Calculated properties

Q: What does PBEsol give for tetragonal PbCu7 [I4/mmm, no. 139]?
A: The bulk modulus is 132 GPa.